## isolated slab of 6 cation layers cleaved from bulk Fm-3m fluorite CeO2 parallel to (100), with 4 adsorbed H2O per face in a 29 Å² surface unit cell
LDA on r2SCAN+rVV10 geometries results
remark: not checked against measurements
energy relative to the bulk cubic (fluorite, Fm-3m) phase and free H2O at 0 K: -432.3 meV per cation